Compound & Case & Method & Remark & Result \\
\hline
gaseous Al(CH3)Br2 & at 10 Pa with 100 Pa N$_2$ as the bath gas & unimolecular rate theory on PBE0-D3(BJ) & the same calculation in ωB97M-V missed its lab check on main-group rates & upper bound on the total one-step unimolecular decomposition rate constant, as log10(k/s⁻¹), at 100 °C -28.0; upper bound on the total one-step unimolecular decomposition rate constant, as log10(k/s⁻¹), at 200 °C -18.5; upper bound on the total one-step unimolecular decomposition rate constant, as log10(k/s⁻¹), at 300 °C -12.5; upper bound on the total one-step unimolecular decomposition rate constant, as log10(k/s⁻¹), at 400 °C -8.4; temperature at which the maximum estimate of the total one-step unimolecular dissociation rate reaches 0.01 s⁻¹ 675 °C \\
gaseous WOBr3 & 10 Pa in 100 Pa of N2 & unimolecular rate theory on ωB97M(2)//PBE0-D3(BJ) & the same calculation in ωB97M-V missed its lab check on main-group rates; a ground state's spin is unsure & upper bound on the total one-step unimolecular decomposition rate constant, as log10(k/s⁻¹), at 100 °C -27.0; upper bound on the total one-step unimolecular decomposition rate constant, as log10(k/s⁻¹), at 200 °C -18.1; upper bound on the total one-step unimolecular decomposition rate constant, as log10(k/s⁻¹), at 300 °C -12.5; upper bound on the total one-step unimolecular decomposition rate constant, as log10(k/s⁻¹), at 400 °C -8.7; temperature at which the maximum estimate of the total one-step unimolecular dissociation rate reaches 0.01 s⁻¹ 720 °C \\
gaseous CH3CH2CH2CH2CH3 & at 10 Pa with 100 Pa N$_2$ as the bath gas & unimolecular rate theory on CCSD(T)//PBE0-D3(BJ) & the same calculation in ωB97M-V missed its lab check on main-group rates; faster routes may be missing & upper bound on the total one-step unimolecular decomposition rate constant, as log10(k/s⁻¹), at 100 °C -30.3; upper bound on the total one-step unimolecular decomposition rate constant, as log10(k/s⁻¹), at 200 °C -19.4; upper bound on the total one-step unimolecular decomposition rate constant, as log10(k/s⁻¹), at 300 °C -12.4; upper bound on the total one-step unimolecular decomposition rate constant, as log10(k/s⁻¹), at 400 °C -7.4; temperature at which the maximum estimate of the total one-step unimolecular dissociation rate reaches 0.01 s⁻¹ 555 °C \\
gaseous SiI4 & at 10 Pa with 100 Pa N$_2$ as the bath gas & unimolecular rate theory on r²SCAN-D4//PBE0-D3(BJ) & the same calculation in ωB97M-V missed its lab check on main-group rates & upper bound on the total one-step unimolecular decomposition rate constant, as log10(k/s⁻¹), at 100 °C -18.7; upper bound on the total one-step unimolecular decomposition rate constant, as log10(k/s⁻¹), at 200 °C -11.9; upper bound on the total one-step unimolecular decomposition rate constant, as log10(k/s⁻¹), at 300 °C -7.5; upper bound on the total one-step unimolecular decomposition rate constant, as log10(k/s⁻¹), at 400 °C -4.6; temperature at which the maximum estimate of the total one-step unimolecular dissociation rate reaches 0.01 s⁻¹ 530 °C \\
gaseous WO2F2 & 10 Pa in 100 Pa of N2 & unimolecular rate theory on ωB97M-V//PBE0-D3(BJ) & this method missed its lab check on main-group rates & upper bound on the total one-step unimolecular decomposition rate constant, as log10(k/s⁻¹), at 100 °C -63.0; upper bound on the total one-step unimolecular decomposition rate constant, as log10(k/s⁻¹), at 200 °C -46.2; upper bound on the total one-step unimolecular decomposition rate constant, as log10(k/s⁻¹), at 300 °C -35.4; upper bound on the total one-step unimolecular decomposition rate constant, as log10(k/s⁻¹), at 400 °C -28.0 \\
gaseous CH3CHNC(CH3)NC(CH2)CH3 & at 10 Pa with 100 Pa N$_2$ as the bath gas & unimolecular rate theory on PBE0-D3(BJ) & the same calculation in ωB97M-V missed its lab check on main-group rates; faster routes may be missing & upper bound on the total one-step unimolecular decomposition rate constant, as log10(k/s⁻¹), at 100 °C -24.7; upper bound on the total one-step unimolecular decomposition rate constant, as log10(k/s⁻¹), at 200 °C -15.2; upper bound on the total one-step unimolecular decomposition rate constant, as log10(k/s⁻¹), at 300 °C -9.0; upper bound on the total one-step unimolecular decomposition rate constant, as log10(k/s⁻¹), at 400 °C -4.7; temperature at which the maximum estimate of the total one-step unimolecular dissociation rate reaches 0.01 s⁻¹ 480 °C \\
gaseous PhEt & 10 Pa in 100 Pa of N2, PhEt: ethylbenzene & unimolecular rate theory on ωB97M-V//PBE0-D3(BJ) & this method missed its lab check on main-group rates; faster routes may be missing & upper bound on the total one-step unimolecular decomposition rate constant, as log10(k/s⁻¹), at 100 °C -27.5; upper bound on the total one-step unimolecular decomposition rate constant, as log10(k/s⁻¹), at 200 °C -17.7; upper bound on the total one-step unimolecular decomposition rate constant, as log10(k/s⁻¹), at 300 °C -11.3; upper bound on the total one-step unimolecular decomposition rate constant, as log10(k/s⁻¹), at 400 °C -6.9; temperature at which the maximum estimate of the total one-step unimolecular dissociation rate reaches 0.01 s⁻¹ 555 °C \\
gaseous Rh(acac)(cod) & 10 Pa in 100 Pa of N2, acac: acetylacetonate, cod: 1,5-cyclooctadiene & unimolecular rate theory on r²SCAN-D4//PBE0-D3(BJ) & the same calculation in ωB97M-V missed its lab check on main-group rates; faster routes may be missing & upper bound on the total one-step unimolecular decomposition rate constant, as log10(k/s⁻¹), at 100 °C -21.0; upper bound on the total one-step unimolecular decomposition rate constant, as log10(k/s⁻¹), at 200 °C -12.0; upper bound on the total one-step unimolecular decomposition rate constant, as log10(k/s⁻¹), at 300 °C -6.1; upper bound on the total one-step unimolecular decomposition rate constant, as log10(k/s⁻¹), at 400 °C -1.9; temperature at which the maximum estimate of the total one-step unimolecular dissociation rate reaches 0.01 s⁻¹ 400 °C \\
gaseous CO & at 10 Pa with 100 Pa N$_2$ as the bath gas & unimolecular rate theory on PBE0-D3(BJ) & the same calculation in ωB97M-V missed its lab check on main-group rates & upper bound on the total one-step unimolecular decomposition rate constant, as log10(k/s⁻¹), at 100 °C -140.5; upper bound on the total one-step unimolecular decomposition rate constant, as log10(k/s⁻¹), at 200 °C -109.4; upper bound on the total one-step unimolecular decomposition rate constant, as log10(k/s⁻¹), at 300 °C -89.1; upper bound on the total one-step unimolecular decomposition rate constant, as log10(k/s⁻¹), at 400 °C -74.9 \\
gaseous Rh(EtCp)(CO)2 & 10 Pa in 100 Pa of N2 & unimolecular rate theory on ωB97M-V//PBE0-D3(BJ) & this method missed its lab check on main-group rates; a ground state's spin is unsure & upper bound on the total one-step unimolecular decomposition rate constant, as log10(k/s⁻¹), at 100 °C -10.8; upper bound on the total one-step unimolecular decomposition rate constant, as log10(k/s⁻¹), at 200 °C -4.7; upper bound on the total one-step unimolecular decomposition rate constant, as log10(k/s⁻¹), at 300 °C -0.7; upper bound on the total one-step unimolecular decomposition rate constant, as log10(k/s⁻¹), at 400 °C 2.1; temperature at which the maximum estimate of the total one-step unimolecular dissociation rate reaches 0.01 s⁻¹ 260 °C \\
gaseous SiCl3I & at 10 Pa with 100 Pa N$_2$ as the bath gas & unimolecular rate theory on PBE0-D3(BJ) & the same calculation in ωB97M-V missed its lab check on main-group rates & upper bound on the total one-step unimolecular decomposition rate constant, as log10(k/s⁻¹), at 100 °C -24.6; upper bound on the total one-step unimolecular decomposition rate constant, as log10(k/s⁻¹), at 200 °C -16.4; upper bound on the total one-step unimolecular decomposition rate constant, as log10(k/s⁻¹), at 300 °C -11.2; upper bound on the total one-step unimolecular decomposition rate constant, as log10(k/s⁻¹), at 400 °C -7.6; temperature at which the maximum estimate of the total one-step unimolecular dissociation rate reaches 0.01 s⁻¹ 675 °C \\
gaseous CH3C(CH2)NCCH2 & at 10 Pa with 100 Pa N$_2$ as the bath gas & unimolecular rate theory on CCSD(T)//PBE0-D3(BJ) & the same calculation in ωB97M-V missed its lab check on main-group rates; faster routes may be missing & upper bound on the total one-step unimolecular decomposition rate constant, as log10(k/s⁻¹), at 100 °C -18.1; upper bound on the total one-step unimolecular decomposition rate constant, as log10(k/s⁻¹), at 200 °C -10.1; upper bound on the total one-step unimolecular decomposition rate constant, as log10(k/s⁻¹), at 300 °C -4.9; upper bound on the total one-step unimolecular decomposition rate constant, as log10(k/s⁻¹), at 400 °C -1.5; temperature at which the maximum estimate of the total one-step unimolecular dissociation rate reaches 0.01 s⁻¹ 380 °C \\
gaseous SiCl2I2 & at 10 Pa with 100 Pa N$_2$ as the bath gas & unimolecular rate theory on ωB97M(2)//PBE0-D3(BJ) & the same calculation in ωB97M-V missed its lab check on main-group rates & upper bound on the total one-step unimolecular decomposition rate constant, as log10(k/s⁻¹), at 100 °C -24.6; upper bound on the total one-step unimolecular decomposition rate constant, as log10(k/s⁻¹), at 200 °C -16.4; upper bound on the total one-step unimolecular decomposition rate constant, as log10(k/s⁻¹), at 300 °C -11.2; upper bound on the total one-step unimolecular decomposition rate constant, as log10(k/s⁻¹), at 400 °C -7.6; temperature at which the maximum estimate of the total one-step unimolecular dissociation rate reaches 0.01 s⁻¹ 675 °C \\
gaseous CH3CHCH2 & at 10 Pa with 100 Pa N$_2$ as the bath gas & unimolecular rate theory on PBE0-D3(BJ) & the same calculation in ωB97M-V missed its lab check on main-group rates; faster routes may be missing & upper bound on the total one-step unimolecular decomposition rate constant, as log10(k/s⁻¹), at 100 °C -32.4; upper bound on the total one-step unimolecular decomposition rate constant, as log10(k/s⁻¹), at 200 °C -22.1; upper bound on the total one-step unimolecular decomposition rate constant, as log10(k/s⁻¹), at 300 °C -15.4; upper bound on the total one-step unimolecular decomposition rate constant, as log10(k/s⁻¹), at 400 °C -10.6; temperature at which the maximum estimate of the total one-step unimolecular dissociation rate reaches 0.01 s⁻¹ 720 °C \\
gaseous RuCl4 & at 10 Pa with 100 Pa N$_2$ as the bath gas & unimolecular rate theory on r²SCAN-D4//PBE0-D3(BJ) & the same calculation in ωB97M-V missed its lab check on main-group rates; the fastest channel needs a change of spin, so may be far slower; a ground state's spin is unsure & upper bound on the total one-step unimolecular decomposition rate constant, as log10(k/s⁻¹), at 100 °C -20.6; upper bound on the total one-step unimolecular decomposition rate constant, as log10(k/s⁻¹), at 200 °C -12.3; upper bound on the total one-step unimolecular decomposition rate constant, as log10(k/s⁻¹), at 300 °C -7.9; upper bound on the total one-step unimolecular decomposition rate constant, as log10(k/s⁻¹), at 400 °C -4.9; temperature at which the maximum estimate of the total one-step unimolecular dissociation rate reaches 0.01 s⁻¹ 540 °C \\
gaseous AlH2(iPr-amd) & 10 Pa in 100 Pa of N2, iPr-amd: N,N'-diisopropylacetamidinate & unimolecular rate theory on PBE0-D3(BJ) & the same calculation in ωB97M-V missed its lab check on main-group rates & upper bound on the total one-step unimolecular decomposition rate constant, as log10(k/s⁻¹), at 100 °C -17.2; upper bound on the total one-step unimolecular decomposition rate constant, as log10(k/s⁻¹), at 200 °C -11.0; upper bound on the total one-step unimolecular decomposition rate constant, as log10(k/s⁻¹), at 300 °C -6.9; upper bound on the total one-step unimolecular decomposition rate constant, as log10(k/s⁻¹), at 400 °C -3.8; temperature at which the maximum estimate of the total one-step unimolecular dissociation rate reaches 0.01 s⁻¹ 465 °C \\
gaseous MoI3 & at 10 Pa with 100 Pa N$_2$ as the bath gas & unimolecular rate theory on PBE0-D3(BJ) & the same calculation in ωB97M-V missed its lab check on main-group rates & upper bound on the total one-step unimolecular decomposition rate constant, as log10(k/s⁻¹), at 100 °C -21.1; upper bound on the total one-step unimolecular decomposition rate constant, as log10(k/s⁻¹), at 200 °C -14.2; upper bound on the total one-step unimolecular decomposition rate constant, as log10(k/s⁻¹), at 300 °C -9.8; upper bound on the total one-step unimolecular decomposition rate constant, as log10(k/s⁻¹), at 400 °C -6.7; temperature at which the maximum estimate of the total one-step unimolecular dissociation rate reaches 0.01 s⁻¹ 655 °C \\
gaseous Ru(C6H6)(chd) & 10 Pa in 100 Pa of N2, chd: 1,3-cyclohexadiene & unimolecular rate theory on CCSD(T)//PBE0-D3(BJ) & the same calculation in ωB97M-V missed its lab check on main-group rates; faster routes may be missing & upper bound on the total one-step unimolecular decomposition rate constant, as log10(k/s⁻¹), at 100 °C -27.4; upper bound on the total one-step unimolecular decomposition rate constant, as log10(k/s⁻¹), at 200 °C -17.6; upper bound on the total one-step unimolecular decomposition rate constant, as log10(k/s⁻¹), at 300 °C -11.3; upper bound on the total one-step unimolecular decomposition rate constant, as log10(k/s⁻¹), at 400 °C -6.8; temperature at which the maximum estimate of the total one-step unimolecular dissociation rate reaches 0.01 s⁻¹ 560 °C \\
gaseous RuCp2 & at 10 Pa with 100 Pa N$_2$ as the bath gas & unimolecular rate theory on r²SCAN-D4//PBE0-D3(BJ) & the same calculation in ωB97M-V missed its lab check on main-group rates & upper bound on the total one-step unimolecular decomposition rate constant, as log10(k/s⁻¹), at 100 °C -45.7; upper bound on the total one-step unimolecular decomposition rate constant, as log10(k/s⁻¹), at 200 °C -32.2; upper bound on the total one-step unimolecular decomposition rate constant, as log10(k/s⁻¹), at 300 °C -23.3; upper bound on the total one-step unimolecular decomposition rate constant, as log10(k/s⁻¹), at 400 °C -17.1 \\
gaseous Co(EtCp)2 & at 10 Pa with 100 Pa N$_2$ as the bath gas & unimolecular rate theory on ωB97M(2)//PBE0-D3(BJ) & the same calculation in ωB97M-V missed its lab check on main-group rates; far from the other functionals; a ground state's spin is unsure & upper bound on the total one-step unimolecular decomposition rate constant, as log10(k/s⁻¹), at 100 °C -7.1; upper bound on the total one-step unimolecular decomposition rate constant, as log10(k/s⁻¹), at 200 °C -1.8; upper bound on the total one-step unimolecular decomposition rate constant, as log10(k/s⁻¹), at 300 °C 1.6; upper bound on the total one-step unimolecular decomposition rate constant, as log10(k/s⁻¹), at 400 °C 4.0; temperature at which the maximum estimate of the total one-step unimolecular dissociation rate reaches 0.01 s⁻¹ 195 °C \\
gaseous AlH2(MeCp) & at 10 Pa with 100 Pa N$_2$ as the bath gas & unimolecular rate theory on PBE0-D3(BJ) & the same calculation in ωB97M-V missed its lab check on main-group rates & upper bound on the total one-step unimolecular decomposition rate constant, as log10(k/s⁻¹), at 100 °C -14.0; upper bound on the total one-step unimolecular decomposition rate constant, as log10(k/s⁻¹), at 200 °C -8.2; upper bound on the total one-step unimolecular decomposition rate constant, as log10(k/s⁻¹), at 300 °C -4.4; upper bound on the total one-step unimolecular decomposition rate constant, as log10(k/s⁻¹), at 400 °C -1.8; temperature at which the maximum estimate of the total one-step unimolecular dissociation rate reaches 0.01 s⁻¹ 390 °C \\
gaseous TiF3 & at 10 Pa with 100 Pa N$_2$ as the bath gas & unimolecular rate theory on ωB97M-V//PBE0-D3(BJ) & this method missed its lab check on main-group rates & upper bound on the total one-step unimolecular decomposition rate constant, as log10(k/s⁻¹), at 100 °C -70.3; upper bound on the total one-step unimolecular decomposition rate constant, as log10(k/s⁻¹), at 200 °C -52.6; upper bound on the total one-step unimolecular decomposition rate constant, as log10(k/s⁻¹), at 300 °C -41.1; upper bound on the total one-step unimolecular decomposition rate constant, as log10(k/s⁻¹), at 400 °C -33.1 \\
gaseous RhH(PF3)4 & at 10 Pa with 100 Pa N$_2$ as the bath gas & unimolecular rate theory on PBE0-D3(BJ) & the same calculation in ωB97M-V missed its lab check on main-group rates & upper bound on the total one-step unimolecular decomposition rate constant, as log10(k/s⁻¹), at 100 °C 1.7; upper bound on the total one-step unimolecular decomposition rate constant, as log10(k/s⁻¹), at 200 °C 5.5; upper bound on the total one-step unimolecular decomposition rate constant, as log10(k/s⁻¹), at 300 °C 6.5; upper bound on the total one-step unimolecular decomposition rate constant, as log10(k/s⁻¹), at 400 °C 6.7; temperature at which the maximum estimate of the total one-step unimolecular dissociation rate reaches 0.01 s⁻¹ 40 °C \\
gaseous CHICO & at 10 Pa with 100 Pa N$_2$ as the bath gas & unimolecular rate theory on PBE0-D3(BJ) & the same calculation in ωB97M-V missed its lab check on main-group rates; faster routes may be missing & upper bound on the total one-step unimolecular decomposition rate constant, as log10(k/s⁻¹), at 100 °C -18.2; upper bound on the total one-step unimolecular decomposition rate constant, as log10(k/s⁻¹), at 200 °C -11.8; upper bound on the total one-step unimolecular decomposition rate constant, as log10(k/s⁻¹), at 300 °C -7.7; upper bound on the total one-step unimolecular decomposition rate constant, as log10(k/s⁻¹), at 400 °C -4.8; temperature at which the maximum estimate of the total one-step unimolecular dissociation rate reaches 0.01 s⁻¹ 545 °C \\